First-principles data

compound	symmetry	functional	energy of formation [eV/atom]
CuMgPtO4	Imma	r²SCAN	-1.32
AlIr2Mg2	No. 71	r²SCAN	-0.56